DFT results

DFT (r2SCAN) run on β-Ga₂O₃ (#12), (N_O–Sn_Ga) defect complex, charge 0, on the O site with 4 Ga at 1.87 to 2.07 Å and the Ga site with 6 O at 1.94 to 2.07 Å, atom: Ga with 5 O at 1.93 to 2.24 Å and 1 N at 1.96 Å, 2.0 Å from the defect finished: QTAIM atomic charge of Ga in the ground state = 1.93 e, change in Ga Bader charge relative to the perfect crystal = -0.07 e
DFT (r2SCAN) run on zinc-blende GaAs, Sn_Ga center, charge +1, atom: Ga with 4 As at 2.44 to 2.47 Å, 4.1 Å from the defect finished: QTAIM atomic charge of Ga in the ground state = 0.67 e, change in Ga Bader charge relative to the perfect crystal = 0.00 e
DFT (r2SCAN) run on InGaZnO₄ (#10), V_O center, row arrangement of Ga and Zn, net charge +2, at the O position 1.94 Å from 1 Ga and 2.21 to 2.23 Å from 3 In finished: Bader charge on a single Ga atom at 2.2 Å from the defect centre = 1.86 e, Bader charge on a single O atom at 2.3 Å from the defect centre = -1.29 e, Bader charge on a single In atom at 2.3 Å from the defect centre = 1.91 e, average Bader charge of 2 In atoms 2.4 Å from the defect center = 1.88 e, average Bader charge of 4 O atoms 2.7 Å from the defect center = -1.28 e, Bader charge on a single O atom at 2.9 Å from the defect centre = -1.28 e
DFT (r2SCAN) run on wurtzite GaN (P63mc), F on N's site next to F on N's site, charge +2, atom: Ga with 2 N at 1.92 to 1.93 Å, 1 F at 2.03 Å and 1 Ga at 2.45 Å, 1.6 Å from the defect finished: QTAIM atomic charge of Ga in the ground state = 1.16 e, change in Ga Bader charge relative to the perfect crystal = -0.45 e